{"formula": "ordered W0.5Mo0.5Si2", "sg": "P2, no. 3", "case": "ε_biax = +1.6% in the (010) plane, all other strains zero", "xc": "SevenNet-0 (machine-learned potential)", "E_strain [meV per atom]": 9.451, "⟨σ_∥⟩ (tension positive) [GPa]": 6.648}
{"formula": "Pt7Ni", "sg": "P2/m, no. 10", "case": "(001) plane strained biaxially by -1%", "xc": "MACE-MPA-0 (machine-learned potential)", "E_strain [meV per atom]": 3.427, "⟨σ_∥⟩ (tension positive) [GPa]": -3.717}
{"formula": "CdHgS2", "sg": "P-4m2", "case": "-2.25% biaxial strain in the (001) plane, other dimensions held", "xc": "DFT (PBEsol)", "E_strain [meV per atom]": 11.35, "⟨σ_∥⟩ (tension positive) [GPa]": -3.196}
{"formula": "In2SeS", "sg": "Pm", "case": "-1% uniaxial strain along [100]", "xc": "PBE+D3(BJ)", "E_strain [meV per atom]": 0.505, "tension-positive uniaxial stress [GPa]": -0.570}